We ran r2SCAN on Zr3P2 in Pnma and found that its ⟨ε_2^inter⟩ (800–2500 nm) is 34. When TiAl2Ge in I4/mmm is calculated with r2SCAN, the ⟨ε_2^inter⟩ (800–2500 nm) is 28. We ran r²SCAN+rVV10 on La2Pd2Bi in P4/mbm and found that its ⟨ε_2^inter⟩ (800–2500 nm) is 28. We ran r2SCAN on ZrSe in Pnma and found that its ⟨ε_2^inter⟩ (800–2500 nm) is 25. When TiNi4Pt in P6/mmm is calculated with r2SCAN, the ⟨ε_2^inter⟩ (800–2500 nm) is 56. When Ti7VN8 in Fm-3m is calculated with r2SCAN, the ⟨ε_2^inter⟩ (800–2500 nm) is 36. We ran r2SCAN on Ba2Ga3Al4Si in P-4m2 and found that its ⟨ε_2^inter⟩ (800–2500 nm) is 22. When NpAm2O6 in P-3m1 is calculated with r²SCAN+U, the ⟨ε_2^inter⟩ (800–2500 nm) is 5.4. When HfZr3Ge2C2 in P3m1 is calculated with r2SCAN, the ⟨ε_2^inter⟩ (800–2500 nm) is 21. We ran r2SCAN on ThCoGe in Cmcm and found that its ⟨ε_2^inter⟩ (800–2500 nm) is 39. We ran r2SCAN on Pt3CuAu2 in P-3m1 and found that its ⟨ε_2^inter⟩ (800–2500 nm) is 36. When Y2RuB10 in Pbam is calculated with r2SCAN, the ⟨ε_2^inter⟩ (800–2500 nm) is 9.4. We ran r2SCAN on cherepanovite (RhAs) and found that its ⟨ε_2^inter⟩ (800–2500 nm) is 27. When Pt2Cu5Ga in Pbam is calculated with r2SCAN, the ⟨ε_2^inter⟩ (800–2500 nm) is 53. When Sc2HfRu2 in Cmmm is calculated with r2SCAN, the ⟨ε_2^inter⟩ (800–2500 nm) is 18. When TiNiRhPt in Pmmm is calculated with r2SCAN, the ⟨ε_2^inter⟩ (800–2500 nm) is 28. When La3Ru2Sn3 in C2/m is calculated with r2SCAN, the ⟨ε_2^inter⟩ (800–2500 nm) is 35. When BaZn2GaSn in I4mm is calculated with r2SCAN, the ⟨ε_2^inter⟩ (800–2500 nm) is 21. We ran r2SCAN on MgAu3Zn3 in R-3 and found that its ⟨ε_2^inter⟩ (800–2500 nm) is 42. When YPt5Sb in P4/mmm is calculated with r2SCAN, the ⟨ε_2^inter⟩ (800–2500 nm) is 32. When Hf2TaRh5 in Pbam is calculated with r2SCAN, the ⟨ε_2^inter⟩ (800–2500 nm) is 43. We ran r2SCAN on Zr2Ti2N3 in C2/m and found that its ⟨ε_2^inter⟩ (800–2500 nm) is 33. We ran r2SCAN on Co2PdPtSi2 in P4mm and found that its ⟨ε_2^inter⟩ (800–2500 nm) is 16. When Pd2CuAu3 in Cmmm is calculated with r2SCAN, the ⟨ε_2^inter⟩ (800–2500 nm) is 24.